## C2SbH7 (Pmn21)
r²SCAN+D4 results
density: 2.02 g/cm³
energy above competing phases: 185 meV/atom

## Tb2O2ICl (P4mm)
optB86b-vdW results
density: 6.92 g/cm³
energy above competing phases: 25 meV/atom

## LiHfOsSb (F-43m)
r²SCAN results
density: 12.53 g/cm³
energy above competing phases: 121 meV/atom
cohesive energy: 5.17 eV/atom

## FeCeO3 (Pnma)
r²SCAN results
density: 6.80 g/cm³
energy above competing phases: 39 meV/atom
cohesive energy: 6.20 eV/atom
observed: density 6.827 g/cm³ (perovskite, from unit-cell volume)

## CoFeSi (P-3m1)
r²SCAN results
density: 7.41 g/cm³
energy above competing phases: 38 meV/atom
cohesive energy: 5.04 eV/atom
states at Fermi level: 0.21 per eV per atom

## NiTc3Y2Si4 (P-4m2)
r²SCAN+rVV10 results
density: 6.53 g/cm³
energy above competing phases: 29 meV/atom
cohesive energy: 6.02 eV/atom
states at Fermi level: 0.61 per eV per atom

## Na2C2 (P63/mmc)
r²SCAN results
density: 1.78 g/cm³
energy above competing phases: 224 meV/atom
observed: Na2C2 (I41/acd): density 1.575 g/cm³ (288 K)

## Na2AgTl (Cmcm)
r²SCAN results
density: 5.80 g/cm³
energy above competing phases: 66 meV/atom
cohesive energy: 1.83 eV/atom
states at Fermi level: 0.40 per eV per atom